DFT results

IrTaO4 [P2/c] | DFT (r2SCAN) | average volume per atom: 11.1 Å^3/atom
BaMg₂Si₂O₇ [C2/c], +1% [100] uniaxial strain | GW (G₀W₀@r2SCAN) | computed band gap E_g: 7.25 eV